monoclinic BeCuGaSe3 (Cm) by r2SCAN (remark: without LO-TO splitting) -> highest optical phonon frequency at Γ 509 cm^-1
cubic CHfN3Nb3 (Pm-3m) by HSE06 (remark: without LO-TO splitting) -> highest optical phonon frequency at Γ 575 cm^-1